the reaction TiCpCl* → TiCl* + (Cp)* on Si-terminated C49-TiSi2(021) (axes a < c < b) by harmonic transition-state theory on r²SCAN+rVV10//rev-vdW-DF2 (remark: the same calculation in rev-vdW-DF2 missed its lab check on barriers; the surface itself rearranges; the barrier may be far too high, as the path may not begin at the reactant's lowest pose; DFT didn't follow the whole path) -> log₁₀ of the forward rate constant kf (s⁻¹) at 200 °C -1.1, log₁₀ of the forward rate constant kf (s⁻¹) at 300 °C 1.5, log₁₀ of the forward rate constant kf (s⁻¹) at 400 °C 3.4
the gas-phase dissociative electron attachment e⁻ + tBuSH → (CH3)2CSH + CH3⁻, parent molecule: tert-butanethiol by B2GP-PLYP-D3(BJ)//ωB97X-D3(BJ) (remark: not checked against measurements) -> 0 K thermochemical limit for the reaction 3.45 eV
R3m phase of InGaZnO₄ with aluminum impurities occupying 6.25% of the gallium lattice sites (7.7×10²⁰ per cm³), Ga/Zn layer-ordered crystal, periodic neutral dopants, pristine r2SCAN cell, no SOC by LAK on r²SCAN geometries (remark: not checked against measurements) -> ΔEV on doping (host-core aligned) -0.004 eV, band-unfolding weight of the VBM state 99 %, Al contribution to the valence band maximum 0.0 %, doping-induced conduction band edge shift (aligned at the host cores) 0.026 eV, Bloch character retained by the conduction band edge 100 %, Al contribution to the conduction band minimum 0.6 %
antipolar orthorhombic (Pbca) Hf0.5Zr0.5O2 with Al on 6.25% of the cation sites and Ta on 6.25% of the cation sites, stress-free, one quasi-random Hf14Zr14Al2Ta2O64 cell by r²SCAN (remark: not checked against measurements) -> energy relative to the polar o-phase (Pca2_1) 10.7 meV per formula unit
periclase (MgO), V_{Mg}–V_{Mg} pair, ground-state configuration in each charge state by HSE (remark: the supercell may bias an open shell's anisotropy; not checked against measurements) -> minimum dE_f/dε over defect orientations for biaxial tensile strain in the (001) plane, q = -2, EF at the VBM -106 meV/%, maximum dE_f/dε over defect orientations for biaxial tensile strain in the (001) plane, q = -2, EF at the VBM -93 meV/%, strain derivative of the defect formation energy for uniaxial stress along [110] (tensile strain positive), charge state -2, EF at the VBM, minimum over defect orientations -88 meV/%, maximum strain derivative of the defect formation energy over orientations, uniaxial tension along [110], charge state -2, Fermi level at the VBM -1 meV/%
YAl₂ (Fd-3m, No. 227), Al_{Y} by r²SCAN -> defect relaxation volume (96-site supercell) -7.5 Å^3, Bader charge of the Al antisite atom -0.12 e
bare tungsten(110), H2O adsorbed on a full inhibitor layer of (dimethylamino)trimethylsilane (bound by SiMe3(NMe2) → SiC5H14N* + ½ H2; 2.0 per nm²), 10 Pa gas pressure, 1.48 nm² cell by transition-state theory on r²SCAN+rVV10 (remark: this method missed its lab check on layers' densities and losses) -> log10 of the equilibrium site occupancy (fraction of sites) by the intact molecule at 250 °C, neglecting reactions -8.4
unsupported 5-cation-layer HfO₂ (101) slab cleaved from the tetragonal P42/nmc phase, indexed in a 3.6 × 3.6 × 5.2 Å basis, double-sided NH₃ adsorption, 1 per side per 45 Å² cell by r²SCAN+rVV10 (remark: not checked against measurements; it may have no barrier to the lower form; only metastable) -> surface excess stress parallel to the cell edge of length 7.13 Å (positive values indicate tension) 2.78 N/m, surface stress component perpendicular to the 7.13 Å axis (positive in tension) 2.37 N/m, absolute shear surface stress along the 7.13 Å lattice vector 2.02 N/m
bare AlN(10-10), C atom (bonded to 3 H and N; C-N 1.45 Å; one of 2 alike) of intact adsorbed SiH(NMe2)3, coverage 1.08 per nm² by r²SCAN+rVV10 (remark: at best metastable, as a reacted form is lower) -> d_min(C–H) 1.09 angstrom, longest C–H bond length 1.10 angstrom, height z (z = 0 at the top heavy atom of the adsorbate-free surface) 5.0 angstrom
bare, unpassivated (10-10) GaN, surface Ga atom (bonded to 3 N, and to Cl of the adsorbate; 0.1 Å below the adsorbate-free surface's top heavy atom; one of 3 alike) beside the adsorbed product of the step HfCl4 → HfCl3* + Cl*, surface concentration Γ = 1.01 nm⁻² by PBEsol ΔSCF on r²SCAN+rVV10 geometries (remark: its lab check passed, but had no case like this; the product may have lower forms) -> gallium 2p3/2 core-electron binding energy shift (ΔCEBE) from the same level in the substrate 0.36 eV
La2Ir7 (R-3m), r2SCAN structure by LAK -> areal ballistic conductance for transport normal to the (0001) plane 0.374 ×10¹⁵ S/m², areal ballistic conductance for transport normal to the (10-10) plane 0.484 ×10¹⁵ S/m², areal ballistic conductance for transport normal to the (11-20) plane 0.492 ×10¹⁵ S/m², areal ballistic conductance for transport normal to the (10-11) plane 0.484 ×10¹⁵ S/m²
substitutional O₂ on the Se site in a freestanding 2H-WSe₂ monolayer by r²SCAN+rVV10 (remark: a lower bound, as the guest's own compounds aren't counted; not checked against measurements) -> neutral-state formation energy, W-rich, relative to O₂ gas for O -2.99 eV, neutral-state formation energy, Se-rich, relative to O₂ gas for O -2.18 eV
(Mg, Zr)-codoped w-AlN with Mg on 4.17% and Zr on 4.17% of cation sites, σ = 0, single SQS configuration, Al₄₄Mg₂Zr₂N₄₈ by GGA-PBEsol (remark: not checked against measurements) -> a 3.147 angstrom, unit-cell dimension along the c axis 4.999 angstrom
the gas-phase dissociative electron attachment e⁻ + CuCp(py) → Cu(py)⁻ (as loosely held pieces) + Cp, py: pyridine by ωB97M-V//ωB97X-D3(BJ) (remark: not checked against measurements) -> 0 K thermochemical limit for the reaction 2.47 eV
P21/c Hf₀.₅Zr₀.₅O₂ co-doped with 3.12% Gd and 3.12% Ga on the cation sublattice, charge-compensated by vacancies on 1.56% of O sites, σ = 0, single SQS configuration, Hf₁₅Zr₁₅GdGaO₆₃ by r²SCAN+rVV10 -> effective coordination of Ga atoms 4.6, mean bond length around Ga 1.965 angstrom, effective coordination of O atoms 3.4, mean bond length around O 2.130 angstrom
gas-phase dissociative electron attachment e⁻ + GaCp → Ga⁻ + Cp by CCSD(T)//ωB97X-D3(BJ) (remark: not checked against measurements; an atom's spin-orbit lowering may be too small) -> 0 K thermochemical limit for the reaction 3.41 eV